Calculated properties

r²SCAN run on InGaZnO4 (amorphous, quench rate = 270 K/ps), O atom (bonded to 1 In and 3 Zn; 3.08 Å from the defect) at an O vacancy holding one H (charge +1; as H on metal; the missing O was bonded to 1 In and 2 Ga; nearest metals Ga at 1.8 Å, Ga at 2.0 Å, In at 2.5 Å, In at 3.2 Å and Zn at 3.2 Å) (remark: such values missed their lab check; a learned potential made the glass; includes a lasting rearrangement of the glass) finished: quadrupole coupling C_Q of ¹⁷O = 4.13 MHz, field-gradient asymmetry η = 0.87